Calculated properties

r²SCAN predicts that an In atom (bonded to 6 O; 2.70 Å from the defect) at an O vacancy with one H 2.2 Å away (charge -1; as H on metal; the missing O was bonded to 4 In; the metals nearest to the vacant site are In at 1.8 Å, In at 2.0 Å, In at 2.4 Å, In at 2.6 Å and In at 3.7 Å) in amorphous phase of In-Ga-Zn-O with 3:1:1 cation stoichiometry (remark: such values missed their lab check, which had only other elements; a learned potential made the glass; it may ionize in a larger cell; metals trap two of the electrons, and in HSE06 such forms are almost never as stable as charge +1) has a ¹¹⁵In quadrupolar coupling constant C_Q of 189 MHz and a quadrupolar asymmetry of 0.54. HSE06 on r2SCAN geometries gives an In atom (bonded to 6 O; 3.89 Å from the defect) at interstitial H (charge +1; as a hydroxyl; nearest metals Ga at 2.4 Å, In at 2.5 Å, In at 2.8 Å, In at 2.9 Å and In at 3.0 Å) in amorphous phase of In-Ga-Zn-O with 3:2:1 cation stoichiometry (remark: such values missed their lab check, which had only other elements; a learned potential made the glass) a ¹¹⁵In quadrupolar coupling constant C_Q of -174 MHz. LAK on r2SCAN geometries predicts that an In atom (with a share of the trapped electrons; neighbours O at 2.10, 2.16, 2.24 and 2.61 Å; H at 2.42 Å; nearest metal Zn at 2.63 Å; 1.6 Å from the defect) at an O vacancy with one H 2.0 Å away (charge -1; as H on metal; the missing O was bonded to 1 In and 3 Zn; the metals nearest to the vacant site are In at 1.6 Å, Zn at 1.9 Å, Zn at 2.1 Å, Zn at 2.6 Å and Zn at 3.3 Å) in non-crystalline In-Zn oxide of metal composition In:Zn = 1:1 (remark: such values missed their lab check, which had only other elements; a learned potential made the glass; it may ionize in a larger cell; metals trap two of the electrons, and in HSE06 such forms are almost never as stable as charge +1) has a ¹¹⁵In quadrupolar coupling constant C_Q of -340 MHz and a quadrupolar asymmetry of 0.56. r2SCAN with semicore states gives an In atom (bonded to 5 O at 2.07 to 2.34 Å) in amorphous In-Zn oxide (In:Zn = 2:1) (defect-free, quenched sample 8) (remark: such values missed their lab check, which had only other elements; a learned potential made the glass) a ¹¹⁵In quadrupolar coupling constant C_Q of -268 MHz. r2SCAN with semicore states gives an In atom (bonded to 6 O at 2.10 to 2.35 Å) in non-crystalline In-Ga oxide of metal composition In:Ga = 2:1 (defect-free, melt-quenched sample 7) (remark: such values missed their lab check, which had only other elements; a learned potential made the glass) a ¹¹⁵In quadrupolar coupling constant C_Q of -239 MHz. HSE06 on r2SCAN geometries gives an In atom (bonded to 5 O and 1 H; to 6 O without the defect; 2.08 Å from the defect) at an O vacancy with one H 3.5 Å away (charge -1; as H on metal; the missing O was bonded to 3 In and 1 Zn; the metals nearest to the vacant site are Zn at 1.5 Å, Zn at 1.7 Å, Zn at 1.8 Å, Zn at 2.4 Å and Zn at 3.2 Å) in amorphous InGaZnO4 (remark: such values missed their lab check, which had only other elements; a learned potential made the glass; metals trap two of the electrons, and in HSE06 such forms are almost never as stable as charge +1; includes a lasting rearrangement of the glass) a ¹¹⁵In quadrupolar coupling constant C_Q of 154 MHz. HSE06 on r2SCAN geometries gives an In atom (bonded to 6 O; 3.99 Å from the defect) at an O vacancy (charge +2; the missing O was bonded to 3 In and 1 Zn; nearest metals Zn at 2.1 Å, In at 2.4 Å, In at 2.5 Å, In at 2.6 Å and In at 3.1 Å) in non-crystalline In-Zn oxide of metal composition In:Zn = 5:1 (remark: such values missed their lab check, which had only other elements; a learned potential made the glass) a ¹¹⁵In quadrupolar coupling constant C_Q of 244 MHz. LAK on r2SCAN geometries gives an In atom (with a share of the trapped electrons; neighbours O at 2.19, 2.22, 2.40 and 2.44 Å; nearest metal Zn at 2.94 Å; 1.94 Å from the defect) at an O vacancy with one H 2.2 Å away (charge -1; as H on metal; the missing O was bonded to 1 In and 3 Zn; the metals nearest to the vacant site are Zn at 1.5 Å, In at 1.9 Å, Zn at 2.4 Å, Zn at 2.5 Å and Zn at 3.7 Å) in amorphous phase of In-Ga-Zn-O with 2:1:2 cation stoichiometry (remark: such values missed their lab check, which had only other elements; a learned potential made the glass; metals trap two of the electrons, and in HSE06 such forms are almost never as stable as charge +1) a ¹¹⁵In quadrupolar coupling constant C_Q of -262 MHz and a quadrupolar asymmetry of 0.59. LAK on r2SCAN geometries gives an In atom (bonded to 5 O; 3.93 Å from the defect) at an O vacancy (charge 0; the missing O was bonded to 3 In and 1 Zn; nearest metals Zn at 1.9 Å, In at 1.9 Å, In at 2.1 Å, In at 2.3 Å and Ga at 3.3 Å) in amorphous phase of In-Ga-Zn-O with 2:1:3 cation stoichiometry (remark: such values missed their lab check, which had only other elements; a learned potential made the glass) a ¹¹⁵In quadrupolar coupling constant C_Q of 243 MHz. LAK on r2SCAN geometries gives an In atom (bonded to 6 O; 3.50 Å from the defect) at an O vacancy holding two H (charge +2; as one H on metal and a hydroxyl; the missing O was bonded to 2 In and 2 Ga; nearest metals Ga at 1.8 Å, In at 2.4 Å, Ga at 2.4 Å, In at 2.4 Å and Ga at 3.4 Å) in non-crystalline In-Ga oxide of metal composition In:Ga = 3:1 (remark: such values missed their lab check, which had only other elements; a learned potential made the glass) a ¹¹⁵In quadrupolar coupling constant C_Q of 100 MHz. LAK on r2SCAN geometries predicts that an In atom (bonded to 4 O; to 5 O without the defect; 2.71 Å from the defect) at an O vacancy (charge +2; the missing O was bonded to 3 In and 1 Zn; nearest metals In at 2.3 Å, In at 2.4 Å, In at 2.7 Å, Zn at 2.8 Å and Zn at 3.2 Å) in amorphous In-Zn oxide (In:Zn = 1:5) (remark: such values missed their lab check, which had only other elements; a learned potential made the glass) has a ¹¹⁵In quadrupolar coupling constant C_Q of 208 MHz. LAK on r2SCAN geometries gives an In atom (bonded to 6 O at 2.14 to 2.56 Å) in amorphous In-Ga-Zn oxide (In:Ga:Zn = 2:3:1) (defect-free, quenched sample 5) (remark: such values missed their lab check, which had only other elements; a learned potential made the glass) a ¹¹⁵In quadrupolar coupling constant C_Q of 260 MHz. r²SCAN predicts that an In atom (bonded to 4 O; to 6 O without the defect; 2.64 Å from the defect) at an O vacancy with two H 4.1 and 4.2 Å away (charge 0; as two H on metals; the missing O was bonded to 4 In; the metals nearest to the vacant site are In at 2.3 Å, In at 2.6 Å, In at 2.6 Å, In at 2.8 Å and Zn at 3.0 Å) in non-crystalline In-Zn oxide of metal composition In:Zn = 1:2 (remark: such values missed their lab check, which had only other elements; a learned potential made the glass) has a ¹¹⁵In quadrupolar coupling constant C_Q of 240 MHz and a quadrupolar asymmetry of 0.51. r²SCAN predicts that an In atom (bonded to 5 O; to 6 O without the defect; 2.64 Å from the defect) at an O vacancy holding one H (charge +1; as H on metal; the missing O was bonded to 3 In and 1 Ga; nearest metals Ga at 1.9 Å, In at 2.3 Å, In at 2.6 Å, In at 2.7 Å and Ga at 3.6 Å) in non-crystalline In-Ga oxide of metal composition In:Ga = 1:1 (remark: such values missed their lab check, which had only other elements; a learned potential made the glass) has a ¹¹⁵In quadrupolar coupling constant C_Q of 199 MHz and a quadrupolar asymmetry of 0.62. LAK on r2SCAN geometries gives an In atom (bonded to 6 O at 2.13 to 2.25 Å) in amorphous In2O3 (defect-free, melt-quenched sample 6) (remark: such values missed their lab check, which had only other elements; a learned potential made the glass) a ¹¹⁵In quadrupolar coupling constant C_Q of -155 MHz. HSE06 on r2SCAN geometries predicts that an In atom (with a share of the trapped electrons; neighbours O at 2.11, 2.12 and 2.12 Å; nearest metal In at 2.80 Å; 1.77 Å from the defect) at an O vacancy with one H 3.6 Å away (charge -1; as H on metal; the missing O was bonded to 2 In and 2 Zn; the metals nearest to the vacant site are In at 1.8 Å, In at 2.1 Å, Zn at 2.3 Å, Zn at 2.4 Å and In at 3.5 Å) in amorphous phase of In-Ga-Zn-O with 1:1:4 cation stoichiometry (remark: such values missed their lab check, which had only other elements; a learned potential made the glass; it may ionize in a larger cell; metals trap two of the electrons, and in HSE06 such forms are almost never as stable as charge +1; the sign means little, as η is near 1) has a ¹¹⁵In quadrupolar coupling constant C_Q of -203 MHz and a quadrupolar asymmetry of 0.93. HSE06 on r2SCAN geometries predicts that an In atom (bonded to 6 O; 3.91 Å from the defect) at an O vacancy holding two H (charge +2; as one H on metal and a hydroxyl; the missing O was bonded to 2 In and 1 Ga; nearest metals Ga at 1.9 Å, In at 2.7 Å, Ga at 3.0 Å, Ga at 3.2 Å and In at 3.4 Å) in non-crystalline In-Ga oxide of metal composition In:Ga = 1:2 (remark: such values missed their lab check, which had only other elements; a learned potential made the glass) has a ¹¹⁵In quadrupolar coupling constant C_Q of -201 MHz. LAK on r2SCAN geometries predicts that an In atom (neighbours O at 2.18, 2.19, 2.19, 2.21 and 2.23 Å; H at 1.96 Å; nearest metal In at 3.05 Å; 1.96 Å from the defect) at interstitial H (charge -1; as H on metal; nearest metals In at 2.0 Å, In at 2.0 Å, Zn at 2.6 Å, Zn at 3.0 Å and Ga at 3.2 Å) in amorphous phase of In-Ga-Zn-O with 5:1:3 cation stoichiometry (remark: such values missed their lab check, which had only other elements; a learned potential made the glass; usually not the lowest form at this charge) has a ¹¹⁵In quadrupolar coupling constant C_Q of 112 MHz and a quadrupolar asymmetry of 0.77. r2SCAN with semicore states predicts that an In atom (bonded to 6 O at 2.04 to 2.35 Å) in amorphous In-Ga-Zn oxide (In:Ga:Zn = 10:1:1) (defect-free, quenched sample 6) (remark: such values missed their lab check, which had only other elements; a learned potential made the glass; the sign means little, as η is near 1) has a ¹¹⁵In quadrupolar coupling constant C_Q of 289 MHz. LAK on r2SCAN geometries gives an In atom (neighbours O at 2.08, 2.11, 2.24, 2.26, 2.27 and 2.29 Å; nearest metal In at 3.07 Å; 2.6 Å from the defect) at interstitial H (charge +1; as a hydroxyl; nearest metals In at 2.4 Å, Zn at 2.5 Å, In at 2.6 Å, In at 2.7 Å and In at 3.0 Å) in amorphous phase of In-Ga-Zn-O with 5:1:6 cation stoichiometry (remark: such values missed their lab check, which had only other elements; a learned potential made the glass) a ¹¹⁵In quadrupolar coupling constant C_Q of -239 MHz and a quadrupolar asymmetry of 0.24. HSE06 on r2SCAN geometries predicts that an In atom (bonded to 6 O; to 5 O without the defect; 3.71 Å from the defect) at an O vacancy (charge 0; the missing O was bonded to 3 Ga; nearest metals Ga at 1.5 Å, Ga at 1.5 Å, Ga at 3.4 Å, Ga at 3.7 Å and Ga at 3.7 Å) in non-crystalline In-Ga oxide of metal composition In:Ga = 1:5 (remark: such values missed their lab check, which had only other elements; a learned potential made the glass; includes a lasting rearrangement of the glass) has a ¹¹⁵In quadrupolar coupling constant C_Q of 197 MHz. LAK on r2SCAN geometries gives an In atom (bonded to 5 O and 1 H; to 5 O without the defect; 2.10 Å from the defect) at an O vacancy holding two H (charge 0; as two H on metals; the missing O was bonded to 4 In; nearest metals In at 2.1 Å, In at 2.2 Å, In at 2.5 Å, In at 2.5 Å and Ga at 3.6 Å) in amorphous phase of In-Ga-Zn-O with 3:1:2 cation stoichiometry (remark: such values missed their lab check, which had only other elements; a learned potential made the glass) a ¹¹⁵In quadrupolar coupling constant C_Q of 209 MHz. r²SCAN gives an In atom (bonded to 6 O; 3.56 Å from the defect) at an O vacancy (charge +2; the missing O was bonded to 2 In and 2 Zn; nearest metals In at 2.4 Å, In at 2.5 Å, Zn at 2.5 Å, Zn at 2.9 Å and Zn at 2.9 Å) in non-crystalline In-Zn oxide of metal composition In:Zn = 1:3 (remark: such values missed their lab check, which had only other elements; a learned potential made the glass) a ¹¹⁵In quadrupolar coupling constant C_Q of -288 MHz and a quadrupolar asymmetry of 0.56.